Simulation summary

Compound & Space group & System & Theory & Remark & Result \\
\hline
4H-SiC & - & phosphorus substituting for silicon paired with magnesium substituting for silicon, minimum-energy configuration at every charge state & HSE06 & not checked against measurements & transition level above the valence band top at a hydrostatic volume change of -1.5% (0/-1) 0.839 eV; transition level above the valence band top at a hydrostatic volume change of +1.5% (0/-1) 0.834 eV; transition level above the valence band top at -2% biaxial strain in the (001) plane (0/-1) 0.826 eV; transition level above the valence band top at +2% biaxial strain in the (001) plane (0/-1) 0.702 eV; transition level above the valence band top at -1% strain under uniaxial stress along [100] in the most favourable orientation (0/-1) 0.811 eV; transition level above the valence band top at +1% strain under uniaxial stress along [100] in the most favourable orientation (0/-1) 0.820 eV \\
wurtzite ZnO & P63mc, hexagonal & vanadium substituting for zinc, minimum-energy configuration at every charge state & HSE06 & not checked against measurements & transition level above the valence band top at a hydrostatic volume change of -1.5% (+2/+1) 1.361 eV; transition level above the valence band top at a hydrostatic volume change of +1.5% (+2/+1) 1.465 eV; transition level above the valence band top at -2% biaxial strain in the (001) plane (+2/+1) 1.317 eV; transition level above the valence band top at +2% biaxial strain in the (001) plane (+2/+1) 1.524 eV; transition level above the valence band top at -1% strain under uniaxial stress along [100] in the most favourable orientation (+2/+1) 1.386 eV; transition level above the valence band top at +1% strain under uniaxial stress along [100] in the most favourable orientation (+2/+1) 1.413 eV \\
HfSiO4 & I41/amd & F on O's site next to Ti on Hf's site, in its lowest form at each charge & HSE06 & the supercell may bias an open shell's anisotropy; not checked against measurements & transition level above the valence band top at a hydrostatic volume change of -1.5% (+1/0) 3.345 eV; transition level above the valence band top at a hydrostatic volume change of +1.5% (+1/0) 3.133 eV; transition level above the valence band top at -2% biaxial strain in the (001) plane (+1/0) 3.490 eV; transition level above the valence band top at +2% biaxial strain in the (001) plane (+1/0) 3.006 eV; transition level above the valence band top at -1% strain under uniaxial stress along [100] in the most favourable orientation (+1/0) 3.291 eV; transition level above the valence band top at +1% strain under uniaxial stress along [100] in the most favourable orientation (+1/0) 3.176 eV \\
monoclinic HfO2 & - & oxygen self-interstitial paired with niobium substituting for hafnium, minimum-energy configuration at every charge state & HSE06 & the supercell may bias an open shell's anisotropy; not checked against measurements & transition level above the valence band top at a hydrostatic volume change of -1.5% (-1/-2) 4.310 eV; transition level above the valence band top at a hydrostatic volume change of +1.5% (-1/-2) 4.188 eV; transition level above the valence band top at -2% biaxial strain in the (001) plane (-1/-2) 4.397 eV; transition level above the valence band top at +2% biaxial strain in the (001) plane (-1/-2) 4.140 eV; transition level above the valence band top at -1% strain under uniaxial stress along [100] (-1/-2) 4.288 eV; transition level above the valence band top at +1% strain under uniaxial stress along [100] (-1/-2) 4.191 eV \\
quartz (SiO2) & P3221, trigonal & oxygen self-interstitial paired with tin substituting for silicon, minimum-energy configuration at every charge state & HSE06 & the supercell may bias an open shell's anisotropy; not checked against measurements & transition level above the valence band top at a hydrostatic volume change of -1.5% (+2/+1) 0.625 eV; transition level above the valence band top at a hydrostatic volume change of +1.5% (+2/+1) 0.608 eV; transition level above the valence band top at -2% biaxial strain in the (001) plane (+2/+1) 0.687 eV; transition level above the valence band top at +2% biaxial strain in the (001) plane (+2/+1) 0.586 eV; transition level above the valence band top at -1% strain under uniaxial stress along [100] in the most favourable orientation (+2/+1) 0.604 eV; transition level above the valence band top at +1% strain under uniaxial stress along [100] in the most favourable orientation (+2/+1) 0.594 eV \\
cubic Sc2O3 & Ia-3 & N on O's site next to interstitial H, in its lowest form at each charge & HSE06 & the pair may not be bound; the supercell may bias an open shell's anisotropy; not checked against measurements & transition level above the valence band top at a hydrostatic volume change of -1.5% (+3/0) 1.333 eV; transition level above the valence band top at a hydrostatic volume change of +1.5% (+3/0) 1.409 eV; transition level above the valence band top at -2% biaxial strain in the (001) plane in the most favourable orientation (+3/0) 1.312 eV; transition level above the valence band top at +2% biaxial strain in the (001) plane in the most favourable orientation (+3/0) 1.389 eV; transition level above the valence band top at -1% strain under uniaxial stress along [110] in the most favourable orientation (+3/0) 1.363 eV; transition level above the valence band top at +1% strain under uniaxial stress along [110] in the most favourable orientation (+3/0) 1.374 eV \\
w-AlN & - & magnesium substituting for aluminum paired with carbon substituting for nitrogen, minimum-energy configuration at every charge state & HSE06 & the spin is unsure; not checked against measurements & transition level above the valence band top at a hydrostatic volume change of -1.5% (0/-1) 1.256 eV; transition level above the valence band top at a hydrostatic volume change of +1.5% (0/-1) 1.256 eV; transition level above the valence band top at -2% biaxial strain in the (001) plane (0/-1) 1.486 eV; transition level above the valence band top at +2% biaxial strain in the (001) plane (0/-1) 1.042 eV; transition level above the valence band top at -1% strain under uniaxial stress along [100] in the most favourable orientation (0/-1) 1.347 eV; transition level above the valence band top at +1% strain under uniaxial stress along [100] in the most favourable orientation (0/-1) 1.250 eV \\
ordered Hf0.5Zr0.5O2 & Pc, monoclinic & interstitial hydrogen paired with strontium substituting for hafnium, ordered alloy, ground-state structure in each charge state & HSE06 & not checked against measurements & transition level above the valence band top at a hydrostatic volume change of -1.5% (-1/-3) 4.094 eV; transition level above the valence band top at a hydrostatic volume change of +1.5% (-1/-3) 4.047 eV; transition level above the valence band top at -2% biaxial strain in the (001) plane (-1/-3) 4.000 eV; transition level above the valence band top at +2% biaxial strain in the (001) plane (-1/-3) 4.116 eV; transition level above the valence band top at -1% strain under uniaxial stress along [100] (-1/-3) 4.042 eV; transition level above the valence band top at +1% strain under uniaxial stress along [100] (-1/-3) 4.088 eV \\
alpha-BeO & - & oxygen vacancy defect paired with fluorine substituting for oxygen, minimum-energy configuration at every charge state & HSE06 & its two charges lie on unlike sites or axes; not checked against measurements & transition level above the valence band top at a hydrostatic volume change of -1.5% (+1/0) 7.151 eV; transition level above the valence band top at a hydrostatic volume change of +1.5% (+1/0) 7.088 eV; transition level above the valence band top at +2% biaxial strain in the (001) plane (+1/0) 6.878 eV; transition level above the valence band top at -1% strain under uniaxial stress along [100] in the most favourable orientation (+1/0) 7.090 eV; transition level above the valence band top at +1% strain under uniaxial stress along [100] in the most favourable orientation (+1/0) 7.033 eV \\
3C-GaP & - & gallium on the phosphorus site, minimum-energy configuration at every charge state & HSE06 & the spin is unsure; not checked against measurements & transition level above the valence band top at a hydrostatic volume change of -1.5% (0/-1) 0.839 eV; transition level above the valence band top at a hydrostatic volume change of +1.5% (0/-1) 0.844 eV; transition level above the valence band top at -2% biaxial strain in the (001) plane in the most favourable orientation (0/-1) 0.812 eV; transition level above the valence band top at +2% biaxial strain in the (001) plane in the most favourable orientation (0/-1) 0.699 eV; transition level above the valence band top at -1% strain under uniaxial stress along [110] in the most favourable orientation (0/-1) 0.753 eV; transition level above the valence band top at +1% strain under uniaxial stress along [110] in the most favourable orientation (0/-1) 0.831 eV \\
bixbyite Y2O3 & - & oxygen self-interstitial paired with zirconium substituting for yttrium, minimum-energy configuration at every charge state & HSE06 & the supercell may bias an open shell's anisotropy; unreliable, as a carrier is only weakly bound; not checked against measurements & transition level above the valence band top at a hydrostatic volume change of -1.5% (-1/-2) 5.640 eV; transition level above the valence band top at a hydrostatic volume change of +1.5% (-1/-2) 5.535 eV; transition level above the valence band top at -2% biaxial strain in the (001) plane in the most favourable orientation (-1/-2) 5.631 eV; transition level above the valence band top at +2% biaxial strain in the (001) plane in the most favourable orientation (-1/-2) 5.469 eV; transition level above the valence band top at -1% strain under uniaxial stress along [110] in the most favourable orientation (-1/-2) 5.593 eV; transition level above the valence band top at +1% strain under uniaxial stress along [110] in the most favourable orientation (-1/-2) 5.565 eV \\
rutile SnO2 & - & chromium substituting for tin, minimum-energy configuration at every charge state & HSE06 & the spin is unsure; the supercell may bias an open shell's anisotropy; not checked against measurements & transition level above the valence band top at a hydrostatic volume change of -1.5% (+1/0) 0.456 eV; transition level above the valence band top at a hydrostatic volume change of +1.5% (+1/0) 0.412 eV; transition level above the valence band top at -2% biaxial strain in the (001) plane (+1/0) 0.487 eV; transition level above the valence band top at +2% biaxial strain in the (001) plane (+1/0) 0.471 eV; transition level above the valence band top at -1% strain under uniaxial stress along [100] (+1/0) 0.433 eV; transition level above the valence band top at +1% strain under uniaxial stress along [100] (+1/0) 0.428 eV \\
Si2N2O & Cmc21, orthorhombic & nitrogen vacancy defect paired with boron substituting for silicon, minimum-energy configuration at every charge state & HSE06 & the pair may not be bound; its two charges lie on unlike sites or axes; not checked against measurements & transition level above the valence band top at a hydrostatic volume change of -1.5% (0/-2) 5.400 eV; transition level above the valence band top at a hydrostatic volume change of +1.5% (0/-2) 5.204 eV; transition level above the valence band top at +2% biaxial strain in the (001) plane (0/-2) 5.153 eV; transition level above the valence band top at -1% strain under uniaxial stress along [100] (0/-2) 5.349 eV; transition level above the valence band top at +1% strain under uniaxial stress along [100] (0/-2) 5.247 eV \\
C & Fd-3m, cubic & substitutional platinum dopant, minimum-energy configuration at every charge state & HSE06 & the spin is unsure & transition level above the valence band top at a hydrostatic volume change of -1.5% (0/-1) 3.845 eV; transition level above the valence band top at a hydrostatic volume change of +1.5% (0/-1) 3.770 eV; transition level above the valence band top at -2% biaxial strain in the (001) plane in the most favourable orientation (0/-1) 3.983 eV; transition level above the valence band top at +2% biaxial strain in the (001) plane in the most favourable orientation (0/-1) 3.755 eV; transition level above the valence band top at -1% strain under uniaxial stress along [110] in the most favourable orientation (0/-1) 3.881 eV; transition level above the valence band top at +1% strain under uniaxial stress along [110] in the most favourable orientation (0/-1) 3.971 eV \\
monoclinic ZrO2 & - & tantalum substituting for zirconium paired with silicon substituting for zirconium, minimum-energy configuration at every charge state & HSE06 & its two charges lie on unlike sites or axes; not checked against measurements & transition level above the valence band top at a hydrostatic volume change of -1.5% (+1/-1) 4.842 eV; transition level above the valence band top at a hydrostatic volume change of +1.5% (+1/-1) 4.688 eV; transition level above the valence band top at -2% biaxial strain in the (001) plane (+1/-1) 4.910 eV; transition level above the valence band top at +2% biaxial strain in the (001) plane (+1/-1) 4.656 eV; transition level above the valence band top at -1% strain under uniaxial stress along [100] (+1/-1) 4.819 eV; transition level above the valence band top at +1% strain under uniaxial stress along [100] (+1/-1) 4.695 eV \\
beta-Ga2O3 & C2/m, monoclinic & chlorine substituting for oxygen paired with beryllium substituting for gallium, minimum-energy configuration at every charge state & HSE06 & the supercell may bias an open shell's anisotropy; not checked against measurements & transition level above the valence band top at a hydrostatic volume change of -1.5% (+1/0) 0.537 eV; transition level above the valence band top at a hydrostatic volume change of +1.5% (+1/0) 0.619 eV; transition level above the valence band top at +2% biaxial strain in the (001) plane (+1/0) 0.679 eV; transition level above the valence band top at -1% strain under uniaxial stress along [100] (+1/0) 0.530 eV; transition level above the valence band top at +1% strain under uniaxial stress along [100] (+1/0) 0.625 eV \\